an O vacancy with added NH near the interface of amorphous HfO2 on amorphous In2O3, 5.4 Å into the amorphous HfO2 from interface 1 by hybrid DFT (HSE06) (remark: one site in one model; the passivant doesn't stay bonded at the defect; its depth differs with its charge) -> total spin moment in charge state +5 1 Bohr magnetons, Hirshfeld spin on the main spin-bearing atom, N, q = +5 0.46 Bohr magnetons
aqueous conversion of [Ni(C2H4NO2)3]⁻ (octahedral, triplet, ligand bound by 3 amine N and 3 carboxyl O) to [Ni(C2H4NO2)3(H2O)]⁻ (octahedral, triplet, ligand bound by 3 amine N and 2 carboxyl O), balanced by liquid water; ligand, in any protonation state: glycinate by LC-ωPBE-D3(BJ)/SMD//B3LYP-D4 with no outer waters (remark: not checked against measurements) -> standard Gibbs free energy change at 25 °C 27.4 kJ mol⁻¹
amorphous ternary oxide containing gallium and zinc in a mole ratio of 2 to 1, O atom (bonded to 2 Ga and 1 Zn at 1.82 to 2.08 Å), quenched structure 3, no defects by LAK on r2SCAN geometries (remark: such values missed their lab check; a learned potential made the glass) -> ¹⁷O quadrupolar coupling constant C_Q 4.33 MHz
amorphous ternary oxide containing gallium and zinc in a mole ratio of 5 to 1, O atom (bonded to 2 Ga and 1 Zn; 2.79 Å from the defect) at interstitial H (charge -1; as H on metal; nearest metals Ga at 1.6 Å, Ga at 2.7 Å, Ga at 3.2 Å, Ga at 3.2 Å and Zn at 3.4 Å) by HSE06 on r2SCAN geometries (remark: such values missed their lab check; a learned potential made the glass; usually not the lowest form at this charge; includes a lasting rearrangement of the glass) -> ¹⁷O quadrupolar coupling constant C_Q 4.28 MHz
amorphous InGaZnO_x (In/Ga/Zn molar ratio 2/3/1), Ga atom (bonded to 5 O; 3.80 Å from the defect) at an O vacancy (charge +2; the missing O was bonded to 4 In; nearest metals In at 2.2 Å, In at 2.4 Å, In at 2.6 Å, Ga at 2.7 Å and In at 2.8 Å) by LAK on r2SCAN geometries (remark: such values missed their lab check; a learned potential made the glass) -> ⁷¹Ga C_Q 11.0 MHz
C5H4Et adsorbed on Ir(100), supercell area of 1.19 nm² by rev-vdW-DF2 -> work function at a coverage of 3.4 per nm² 3.61 eV, average net Bader charge on each adsorbate at 3.4 nm^-2 -0.34 e
4H-SiC, Si_C-Si_C associate, most stable configuration of each charge state by hybrid DFT (HSE06) (remark: not checked against measurements) -> minimum principal component of the elastic dipole tensor for q = 0 (positive = expansive) 40.4 eV, median of the three elastic dipole tensor eigenvalues for the defect with charge 0 (positive when the crystal tends to expand) 45.8 eV, highest principal component of the elastic dipole tensor, P_max (charge state 0, positive for expansion of the host) 47.0 eV
diamond (C), Be_C-Sn_C associate, charge -1, spin 1/2, about C3v symmetry, nucleus: C with 3 C at 1.52 Å, 1 Be at 1.62 Å and 1 Sn at 2.46 Å, 1.62 Å from the atom with the most spin, mean of 3 alike by hybrid DFT (HSE06) -> ¹³C hyperfine A-tensor eigenvalue closest to zero -0.21 MHz, principal ¹³C hyperfine coupling constant of intermediate magnitude 0.59 MHz, ¹³C hyperfine tensor eigenvalue with the largest absolute value 20.8 MHz, core polarisation term of the ¹³C isotropic HFCC -7.34 MHz